Computed values

Compound, Case, Theory, Remark, Result
rutile TiO2 codoped with 1 Al_Ti and 1 Ta_Ti per 8 f.u., "most stable configuration found, (101)-oriented film pseudomorphic on IrO2, P1 symmetry", LDA, not checked against measurements; for one orientation of the dopants, strain energy relative to the stress-free cell 8.8 meV per formula unit; mean in-plane stress (positive if tensile) -3.1 GPa; strain imposed on the film's plane through the basal lattice constant (positive if tensile) -2.44 %; strain imposed on the film's plane through lattice constant c (positive if tensile) 7.20 %
perovskite SrTiO3 with 1 Sr replaced by La and 1 Ti by Al in a supercell of 4 formula units, "most stable configuration found, (001)-oriented film pseudomorphic on LaNiO3, P2 symmetry", PBEsol, not checked against measurements; for one orientation of the dopants, strain energy relative to the stress-free cell 19.7 meV per formula unit; mean in-plane stress (positive if tensile) -4.4 GPa; imposed biaxial strain (positive if tensile) -1.66 %
perovskite compound CaZrO3, "(111) layer biaxially strained by -2%, P21/c space group", r²SCAN+rVV10, not checked against measurements, strain energy relative to the stress-free cell 37.1 meV per formula unit; mean in-plane stress (positive if tensile) -4.8 GPa
perovskite SrTiO3:Hf (1 Hf_Ti per 4 f.u.), "(001)-oriented film under +2% biaxial strain, space group P1", PBEsol, not checked against measurements; for one orientation of the dopants, strain energy relative to the stress-free cell 43.8 meV per formula unit; mean in-plane stress (positive if tensile) 4.4 GPa
rocksalt MgO with 4 Mg replaced by Be in a supercell of 16 formula units, "one quasi-random arrangement, film strained 0% biaxially in the (111) plane, P1 structure", r²SCAN+rVV10, not checked against measurements; for one orientation of the dopants, strain energy relative to the stress-free cell 0.0 meV per formula unit; mean in-plane stress (positive if tensile) 0.0 GPa
Sr5Ti4O13 member of the Ruddlesden-Popper homologous series, "(001) film at +1% biaxial strain, space group Cmc21", LDA, not checked against measurements; its symmetry isn't settled, strain energy relative to the stress-free cell 46.9 meV per formula unit; mean in-plane stress (positive if tensile) 2.7 GPa
anatase TiO2 with 1 Si for Ti in 8 formula units, "(001) film at -2% biaxial strain, space group P-42m", PBEsol, not checked against measurements, strain energy relative to the stress-free cell 25.4 meV per formula unit; mean in-plane stress (positive if tensile) -6.2 GPa
perovskite compound SrSnO3, "biaxially strained (001) film, ε = +2%, Pnma structure", PBEsol, not checked against measurements, strain energy relative to the stress-free cell 42.2 meV per formula unit; mean in-plane stress (positive if tensile) 5.2 GPa